W(110) with 0.9 F/nm² on the terrace, etch step *WOF + *F → WOF2(g) (the W is an adatom, and takes F from the terrace), 1.13 nm² surface cell; transition-state theory on rev-vdW-DF2//r2SCAN+rVV10 (remark: not checked against measurements; a higher saddle may lie on the way; the products lie above the transition state); log10 of the rate constant for crossing the barrier (in s⁻¹) at 25 °C 4.4; log10 of the rate constant for crossing the barrier (in s⁻¹) at 250 °C 8.0; log10 of the rate constant for crossing the barrier (in s⁻¹) at 600 °C 9.9